gaseous AlBr2I, name: dibromoiodoaluminium
functional: PBE0-D3(BJ)//ωB97X-D3(BJ)
vertical ionisation energy (VIE): 9.84 eV
IP_ad: 9.67 eV

gaseous W(NtBu)2, name: bis(tert-butylimido)tungsten
functional: r2SCAN-D4//ωB97X-D3(BJ)
remark: not checked against measurements
vertical ionisation energy (VIE): 6.46 eV
IP_ad: 6.43 eV
vertical EA: 1.04 eV
adiabatic electron affinity (AEA): 1.26 eV
first VDE of the corresponding monoanion: 1.44 eV

gaseous MoCp(allyl)(CO), name: (allyl)(carbonyl)(cyclopentadienyl)molybdenum
functional: r2SCAN-D4//ωB97X-D3(BJ)
remark: not checked against measurements; a ground state's spin is unsure
vertical ionisation energy (VIE): 6.85 eV
IP_ad: 6.27 eV
vertical EA: 1.03 eV
adiabatic electron affinity (AEA): 1.40 eV

gaseous SnH(CF3), name: hydrido(trifluoromethyl)tin
functional: B2GP-PLYP-D3(BJ)//ωB97X-D3(BJ)
remark: not checked against measurements
vertical ionisation energy (VIE): 9.52 eV
IP_ad: 9.01 eV
vertical EA: 1.59 eV
adiabatic electron affinity (AEA): 1.70 eV
first VDE of the corresponding monoanion: 1.75 eV

gaseous TiClI, name: chloroiodotitanium
functional: CCSD(T)//ωB97X-D3(BJ)
vertical ionisation energy (VIE): 8.23 eV

gaseous ZrBr3, name: zirconium tribromide
functional: ωB97M-V//ωB97X-D3(BJ)
vertical ionisation energy (VIE): 7.93 eV

gaseous AsI, name: arsenic monoiodide
functional: r2SCAN-D4//ωB97X-D3(BJ)
remark: not checked against measurements
vertical ionisation energy (VIE): 8.51 eV
IP_ad: 8.49 eV
adiabatic electron affinity (AEA): 1.43 eV

gaseous WCp(NO), name: (cyclopentadienyl)(nitrosyl)tungsten
functional: PBE0-D3(BJ)//ωB97X-D3(BJ)
remark: not checked against measurements; a ground state's spin is unsure
vertical ionisation energy (VIE): 6.69 eV
IP_ad: 6.52 eV
vertical EA: 1.23 eV
adiabatic electron affinity (AEA): 1.33 eV